Calculated properties

When an F atom (bonded to C; F-C 1.34 Å; one of 2 alike) of intact adsorbed hexafluorobutadiene on bare Ge(100), with buckled dimers (p(2×2)) (coverage 0.78 per nm²) is calculated with r2SCAN ΔSCF on r2SCAN+rVV10 geometries (remark: not checked against measurements), the F 1s core-electron binding-energy shift relative to molecular C₄F₆ in the gas phase, F bound to C at 1.35 Å is -1.72 eV, the initial-state part of the F 1s shift (relative to F bonded to C in gaseous C4F6, F-C 1.35 Å) is 0.05 eV and the final-state (screening) part of the F 1s shift (relative to F bonded to C in gaseous C4F6, F-C 1.35 Å) is -1.77 eV.
When a Be_Al center in Al₇BN₈ (Cm, monoclinic) (an ordered alloy, on the 4b site with 4 N neighbours at a mean 1.90 Å) is calculated with r2SCAN with HSE06 band edges (remark: the host's gap may be too narrow; this method missed its lab check), the charge-state transition level (2+/+) referenced to the VBM is 0.82 eV, the charge-state transition level (2+/+) under the CBM is 4.27 eV, the charge-state transition level (+/-) referenced to the VBM is 1.79 eV and the charge-state transition level (+/-) under the CBM is 3.30 eV.
When the gas-phase ligand-exchange reaction Mo(CH₃)₂F₄ + Al(CH₃)₃ → Mo(CH₃)₃F₃ + Al(CH₃)₂F is calculated with ωB97X-D3(BJ), the molar activation entropy from infinitely separated reactants along the singlet reaction path at 1 bar and 298 K is -207.3 J/(mol K) and the zero-point vibrational energy contribution to the enthalpy of activation from separated reactants along the singlet path is 10.7 kJ/mol.
When Pca2₁ HfO₂ with Sr on 6.25% and Nb on 12.5% of the cation sites (stress-free, one quasi-random Hf26Nb4Sr2O64 cell) is calculated with PBEsol (remark: not checked against measurements), the ⟨ε∞⟩ is 5.33.
When Si on Al's site next to Te on As's site in zinc-blende AlAs (F-43m) (charge 0, C3v symmetry, local vibrational mode: the highest of 3, 2-fold degenerate, in a phonon gap) is calculated with r2SCAN (remark: its lab check passed, but had no case like this), the isotopic shift Δν in the harmonic approximation (³⁰Si relative to ²⁸Si at the Si atom of the defect) is -3.1 cm-1.
We ran r2SCAN on V_O + N near the interface of a-HfO₂ on a-In₂O₃ (0.0 Å into the amorphous HfO2 from interface 1) (remark: one site in one model; shallow levels aren't counted; the defect moves or rebonds away from this site; includes a wider rearrangement of the stack; a more oxidized form may be more stable; its depth differs with its charge) and found that its equilibrium trap charge state with EF at Ev of a-In₂O₃ is 5 e.
We ran r2SCAN on r2SCAN+rVV10 geometries on the reaction Se-Se + H2S → Se-SH + H-Se of one molecule with one Se-Se bond in non-crystalline GeSe₂ (at one 2.36 Å bond picked as typical, with the attacked Se bonded to 1 Se and 1 Ge, and the leaving Se to 1 Ge and 1 Se at an angle of 98° to the bond) (remark: not checked against measurements; a learned potential made the glass) and found that its energy of the pre-reaction complex relative to the gas-phase molecule and the bare glass is 0.08 eV.
We ran HSE06 on the Ta_Hf–Sr_Hf complex in ordered Hf₀.₅Zr₀.₅O₂ (Pc, monoclinic) (polar orthorhombic phase, Hf and Zr in alternate (001) planes, charge 0, spin 1/2, about C1 symmetry, nucleus: Zr with 7 O at 2.03 to 2.29 Å, 4.01 Å from the atom with the most spin) (remark: this charge is never the stable one; the isotropic part is numerically unsure by about 3 MHz; the isotropic part lacks core polarization) and found that its isotropic hyperfine parameter a for zirconium-91 is -15.9 MHz.
We ran HSE06 on substitutional technetium on the gallium site in wurtzite GaN (#186) (charge +1, spin 1/2, about Cs symmetry, nucleus: Ga with 4 N at 1.94 to 1.97 Å, 3.28 Å from the atom with the most spin, mean of 2 alike) (remark: the isotropic part lacks core polarization) and found that its principal value of A(⁶⁹Ga) closest to zero is 4.26 MHz, its ⁶⁹Ga principal hyperfine coupling constant (second largest in magnitude) is 5.20 MHz and its ⁶⁹Ga A-tensor eigenvalue of largest magnitude is 9.26 MHz.
When an ordered monolayer of the carboxylic acid C12H22O2 (R-COOH → RCOO* + H*, R = undec-10-enyl, H* on a surface anion) on clean rutile SnO₂(110) slab (3.11 molecules per nm², 2 per cell) is calculated with r2SCAN+rVV10 on rev-vdW-DF2 geometries (remark: this kind of calculation missed its lab check; sensitive to the slab's thickness; such changes were mostly too negative), the work function shift ΔΦ on coating (vacuum-level step, excluding band bending) is -1.71 eV.
We ran r2SCAN-D4/SMD//B3LYP-D4 on the aqueous reaction CH3C(O)OOH + SiF3(Si(GeH3)3) → CH3COOH + SiF3(OSi(GeH3)3) (undissociated molecules at 1 mol/L in pure water, no explicit solvent) (remark: checked against only a few measurements) and found that its ΔG at 25 °C is -485.6 kJ/mol.
We ran rev-vdW-DF2 on an ordered monolayer of the thiol C11H25NS (R-SH → RS* + ½ H2, R = 11-aminoundecyl) on clean cobalt (0001) surface (3.81 molecules per nm², 1 per cell) (remark: this kind of calculation missed its lab check; such changes were mostly too negative) and found that its work function change upon coating is -2.06 eV.
When hexafluoroacetylacetone (enol) adsorbed on bare Ti(0001) (coverage 0.84 per nm², intact) is calculated with r2SCAN+rVV10 (remark: the slab's magnetism is unchecked; the slab's magnetism is probably much exaggerated; at best metastable, as a reacted form is lower in r2SCAN+rVV10; some Bader basins are ill defined), the adsorbate net charge from Bader analysis is -2.70 e.
We ran r2SCAN on a Zn atom (bonded to 4 O; 1.91 Å from the defect) at an O vacancy (charge +2; the missing O was bonded to 1 Ga and 2 Zn; nearest metals Zn at 1.9 Å, Ga at 2.4 Å, Zn at 2.4 Å, Ga at 2.7 Å and Zn at 2.8 Å) in amorphous oxide of Ga and Zn in the atomic ratio 1:1 (remark: not checked against measurements; a learned potential made the glass; without the cell's charged background, about 0.2 eV higher per unit of positive charge; with the core hole its sign may differ) and found that its initial-state Zn 1s core-level binding energy shift relative to the Zn average in the defect-free film is 0.36 eV and its defect-induced initial-state shift in the Zn 1s binding energy of the same atom is 0.65 eV.
When an N atom (bonded to H, C and Si; one of 2 alike) of intact adsorbed SiH2(NHtBu)2 on bare Ru(0001) surface (coverage 0.63 per nm²) is calculated with r2SCAN ΔSCF on r2SCAN+rVV10 geometries (remark: not checked against measurements; at best metastable, as a reacted form is lower), the core-level N 1s binding-energy shift (relative to N bonded to H, C and Si in gaseous SiH2(NHtBu)2, after adding the adsorbate-free surface's work function) is -0.63 eV, the initial-state part of the N 1s shift (relative to N bonded to H, C and Si in gaseous SiH2(NHtBu)2, after adding the adsorbate-free surface's work function) is 1.04 eV and the final-state (screening) part of the N 1s shift (relative to N bonded to H, C and Si in gaseous SiH2(NHtBu)2, after adding the adsorbate-free surface's work function) is -1.67 eV.
We ran r2SCAN on r2SCAN+rVV10 geometries on a Ga atom (in C2H6Ga; bonded to 2 C, and to Cl of the surface) of reacted GaMe3 (split into C2H6ClGa (with Cl from the slab, with no bond to the surface) and CH3 (on Si)) on Cl-covered α-cristobalite SiO₂(101) (Cl coverage = 4.9 nm⁻²) (coverage 0.61 per nm²) (remark: other products may be lower) and found that its ground-state QTAIM charge of Ga is 1.33 e, its Ga Bader charge (core-hole state, incl. hole charge) is 1.60 e and its core-hole-induced increase in the adsorbate's Bader electron count (overestimates CT) is 0.28.